formula; symmetry; theory; result
Pt2ZrIn; Fm-3m; DFT-r2SCAN; "absorption of a small sphere in water (400 to 700 nm) 19 μm²/μm³; absorption of a small sphere in water (700 to 1350 nm) 7.2 μm²/μm³"
WMnIr2; P4/mmm; DFT-r2SCAN; "permittivity at 633 nm (ε1) 15; permittivity at 633 nm (ε2) 40"
Cs3LuAs2; Ibam; r2SCAN+rVV10; "electron density of states mass 0.39 m_e; effective density of conduction states at 300 K 6e+18 per cm³; distance to the next conduction band 0.42 eV; hole mass 0.74 m_e; hole density of states mass 1.1 m_e; effective density of valence states at 300 K 2.9e+19 per cm³"
ScCrMnC2; C2/m; DFT-r2SCAN; states at the Fermi level 0.31 per eV per atom